Simulation summary

Within r²SCAN, Bi3Ti3O11 (P2/c) is found to have a net moment of 0.00 μB per atom.
Within r²SCAN, zincblende cadmium selenide is found to have a net moment of 0.00 μB per atom.
Within r2SCAN+rVV10, Al2CsGa2Sb3Te2 (P-4m2) is found to have a net moment of 0.00 μB per atom.
Within r2SCAN+rVV10, Cs2SnTe4Zn (Cc) is found to have a net moment of 0.00 μB per atom.
Within r²SCAN, Ba3PbO (P63/mmc) is found to have a net moment of 0.00 μB per atom.
Cd3Cs2Te4 (Ibam) was studied in r2SCAN+rVV10, where its net moment equals 0.00 μB per atom.
Within r²SCAN, NbMnCo2 (Fm-3m) is found to have a net moment of 1.51 μB per atom.
As2S2Se (P2_1/c) was studied in r2SCAN+rVV10, where its net moment equals 0.00 μB per atom.
Cs3MnO4 (Pnma) was studied in r2SCAN+U (remark: the magnetic order is undecided), where its net moment equals 0.00 μB per atom.
N4O2Ti9 (P-3c1) was studied in r²SCAN, where its net moment equals 0.00 μB per atom.
Within r²SCAN, Tb2Sc2Ge2H3 (I4/mmm) (remark: 4f moments left out) is found to have a net moment of 0.06 μB per atom.
B10BePa2 (Cmmm) was studied in r²SCAN, where its net moment equals 0.00 μB per atom.
N2ScZr (P6_3/mmc) was studied in r²SCAN, where its net moment equals 0.00 μB per atom.
Within r²SCAN, NbO5Pa (Pbcm) is found to have a net moment of 0.00 μB per atom.
FeMoO3 (P-1) was studied in r2SCAN+U (remark: the magnetic order is undecided), where its net moment equals 0.00 μB per atom.
Within r²SCAN, GeSiO4 (C2221) is found to have a net moment of 0.00 μB per atom.
Within r²SCAN, BeTi4O9 (C2/c) is found to have a net moment of 0.00 μB per atom.
Within rev-vdW-DF2, Sc2Te3 (P2/m) is found to have a net moment of 0.00 μB per atom.
CuSeS (P213) was studied in r2SCAN+rVV10, where its net moment equals 0.00 μB per atom.
CsO6SbTi2 (P-3) was studied in r²SCAN, where its net moment equals 0.00 μB per atom.
Within r²SCAN, Sm5YN4 (R-3m) (remark: 4f moments left out; the magnetic order is undecided) is found to have a net moment of 0.00 μB per atom.
Within r2SCAN+rVV10, BiCaTe2Y2 (Immm) is found to have a net moment of 0.00 μB per atom.
Al2C3Ti5 MAX phase was studied in r²SCAN, where its net moment equals 0.00 μB per atom.
CoTe (P63/mmc) was studied in r²SCAN, where its net moment equals 0.00 μB per atom.
Within r2SCAN+rVV10, Cu2GeMgTe4 (I-42m) is found to have a net moment of 0.00 μB per atom.
Within r²SCAN, AgAuCa2O4 (Cmce) is found to have a net moment of 0.00 μB per atom.
GaN (gallium nitride) (P4/nmm) was studied in r2SCAN+rVV10, where its net moment equals 0.00 μB per atom.
Au3GdO6 (C2/c) was studied in HSEsol (remark: the magnetic order is undecided), where its net moment equals 0.00 μB per atom.
BiNbO6SrTi (F-43m) was studied in r²SCAN, where its net moment equals 0.00 μB per atom.
Within r2SCANh, NaO6VWY (P2_1) is found to have a net moment of 0.00 μB per atom.
Cs2Fr2Se (R-3m) was studied in r²SCAN, where its net moment equals 0.00 μB per atom.
Na2S5SiZn2 (P2_1) was studied in r²SCAN, where its net moment equals 0.00 μB per atom.